Computed values

According to ωB97M-V//r2SCAN+rVV10, the etch step (*O)2Si(OH)2 + HF(g) → (*O)2SiF(OH) + H2O(g) (HF replacing OH) on a-SiO2 surface, OH coverage 4.1 nm⁻² (at a site where one Si atom starts bonded to O at 1.60, O at 1.63, O at 1.64, O at 1.64 Å, 1.45 nm² cell) (remark: not checked against measurements; one patch of a glass that a learned potential made; one site of one small amorphous model; the surface is metastable, as it has a lower form) has an adsorption energy before reaction (negative if bound) of -0.70 eV.
According to rev-vdW-DF2//r2SCAN+rVV10, the ligand transfer O* + CH3COCl → O-CO(CH3)* + Cl*, which hands Cl to a top Hf atom (originally bonded to 6 O) on HfO2(-111) (monoclinic phase, bare surface) (1.31 nm² cell) (remark: not checked against measurements) has an adsorption energy before reaction (negative if bound) of -0.93 eV and a reaction energy (from the separated reactants to the product) of -2.53 eV.